Computed values

DFT (PBE) run on Ca₂AgAuP₂ (P-6m2), at the lattice parameters of Sr₂AgAuP₂ (remark: doubtful) finished: DOS near E_F (about ±0.2 eV) = 0.064 states/eV per atom
DFT (PBE) run on half-Heusler HfNiSi, +3% (001) biaxial strain, out-of-plane dimension fixed (remark: doubtful) finished: m_e* = 0.77 m0
DFT (PBE) run on Ge₅C₇ (P3m1) (remark: without LO-TO splitting) finished: maximum zone-center phonon frequency (no LO-TO splitting) = 1134 cm⁻¹
PBE0@PBE run on GeSi₂O₆ (C222) finished: theoretical lowest direct bandgap = 7.223 eV